{"compound": "AlRh3Mg2", "space_group": "Cmmm, no. 65", "system": "(010) slab", "method": "RPBE", "RPBE adsorption energy of O [eV]": -0.05, "*CO adsorption energy ΔE from RPBE [eV]": -1.85, "ΔE_O* − ΔE_CO* from RPBE [eV]": 1.797}
{"compound": "MnGaGe", "space_group": "P4/nmm", "system": "(111) surface", "method": "RPBE", "RPBE adsorption energy of O [eV]": -0.384}
{"compound": "Ga2SrGe2", "space_group": "P-3m1, no. 164", "system": "(0001) slab, slab: large", "method": "RPBE", "RPBE adsorption energy of O [eV]": 0.024}
{"compound": "Hg7Ca2", "space_group": "P-3m1, no. 164", "system": "(0001) slab", "method": "RPBE", "remark": "relaxed again to a volume 13% larger than its try's", "RPBE adsorption energy of O [eV]": 1.25, "*CO adsorption energy ΔE from RPBE [eV]": -0.07, "ΔE_O* − ΔE_CO* from RPBE [eV]": 1.32}
{"compound": "SnMnCo2", "space_group": "Fm-3m, no. 225", "system": "(110) slab, slab: large", "method": "RPBE", "RPBE adsorption energy of O [eV]": -0.44}
{"compound": "rock-salt TiC", "space_group": "Fm-3m", "system": "(100) surface", "method": "RPBE", "RPBE adsorption energy of O [eV]": 0.21}
{"compound": "IrFeBaAs2", "space_group": "I-4m2, no. 119", "system": "(001) slab", "method": "RPBE", "RPBE adsorption energy of O [eV]": 0.025, "*OOH adsorption energy ΔE from RPBE [eV]": 2.27, "ΔE_O* − ΔE_OOH* from RPBE [eV]": -2.24}
{"compound": "TiMnGa2", "space_group": "P4/mmm", "system": "(111) surface", "method": "RPBE", "RPBE adsorption energy of O [eV]": -1.214}
{"compound": "InZnPd", "space_group": "Pnma, no. 62", "system": "(101) slab", "method": "RPBE", "remark": "relaxed again to a volume 10% larger than its try's", "RPBE adsorption energy of O [eV]": 0.89}
{"compound": "LaAu5Cd", "space_group": "I-4m2", "system": "(110) surface, slab: large", "method": "RPBE", "RPBE adsorption energy of O [eV]": -0.47, "*OOH adsorption energy ΔE from RPBE [eV]": 2.45, "ΔE_O* − ΔE_OOH* from RPBE [eV]": -2.92}
{"compound": "Ni12P5", "space_group": "I4/m", "system": "(101) surface", "method": "RPBE", "RPBE adsorption energy of O [eV]": 0.30, "RPBE adsorption energy of C [eV]": 2.27, "ΔE_C* − ΔE_O* (RPBE) [eV]": 1.973}
{"compound": "Bi4InS7", "space_group": "Cm", "system": "(001) surface", "method": "RPBE", "remark": "relaxed again to a c axis 10% longer than its try's", "RPBE adsorption energy of O [eV]": 1.92, "*CO adsorption energy ΔE from RPBE [eV]": -0.05, "ΔE_O* − ΔE_CO* from RPBE [eV]": 1.97}
{"compound": "Rh4Sb3Te5", "space_group": "R3, no. 146", "system": "(10-11) slab", "method": "RPBE", "RPBE adsorption energy of O [eV]": 1.46}
{"compound": "Ir3ScB2", "space_group": "P6/mmm, no. 191", "system": "(30-31) slab", "method": "RPBE", "RPBE adsorption energy of O [eV]": -1.314, "*OOH adsorption energy ΔE from RPBE [eV]": 1.49, "ΔE_O* − ΔE_OOH* from RPBE [eV]": -2.81}
{"compound": "Bi3Hf4Te", "space_group": "Pmmn, no. 59", "system": "(001) slab", "method": "RPBE", "RPBE adsorption energy of O [eV]": -1.153}
{"compound": "Ti4N3", "space_group": "C2/m, no. 12", "system": "(31-1) slab, slab: large", "method": "RPBE", "RPBE adsorption energy of O [eV]": -2.288}
{"compound": "Ti11Se4", "space_group": "C2/m, no. 12", "system": "(001) slab", "method": "RPBE", "RPBE adsorption energy of O [eV]": -3.387}
{"compound": "LiCuIn4", "space_group": "I4/mcm", "system": "(001) surface", "method": "RPBE", "remark": "relaxed again to a volume 9% larger than its try's", "RPBE adsorption energy of O [eV]": 0.43, "*CO adsorption energy ΔE from RPBE [eV]": -0.36, "ΔE_O* − ΔE_CO* from RPBE [eV]": 0.79}
{"compound": "WSi", "space_group": "P4/nmm", "system": "(001) surface", "method": "RPBE", "RPBE adsorption energy of O [eV]": -0.107}
{"compound": "Au4Cu3Pd", "space_group": "P4/mmm, no. 123", "system": "(104) slab", "method": "RPBE", "RPBE adsorption energy of O [eV]": 1.63, "*CO adsorption energy ΔE from RPBE [eV]": -1.08, "ΔE_O* − ΔE_CO* from RPBE [eV]": 2.71}
{"compound": "W5Nb3", "space_group": "Im-3m, no. 229", "system": "(110) slab", "method": "RPBE", "RPBE adsorption energy of O [eV]": -1.90, "RPBE adsorption energy of N [eV]": -1.92, "ΔE_N* − ΔE_O* (RPBE) [eV]": -0.021}
{"compound": "CoFeZr", "space_group": "Imma, no. 74", "system": "(211) slab, slab: large", "method": "RPBE", "RPBE adsorption energy of O [eV]": -2.581}
{"compound": "Ag5Pd4", "space_group": "I4/mmm, no. 139", "system": "(301) slab", "method": "RPBE", "RPBE adsorption energy of O [eV]": 1.801, "*OOH adsorption energy ΔE from RPBE [eV]": 4.05, "ΔE_O* − ΔE_OOH* from RPBE [eV]": -2.25}
{"compound": "Cu5K2Te5", "space_group": "Cmcm, no. 63", "system": "(023) slab", "method": "RPBE", "remark": "relaxed again to a volume 9% larger than its try's", "RPBE adsorption energy of O [eV]": 1.488, "*OOH adsorption energy ΔE from RPBE [eV]": 3.76, "ΔE_O* − ΔE_OOH* from RPBE [eV]": -2.27}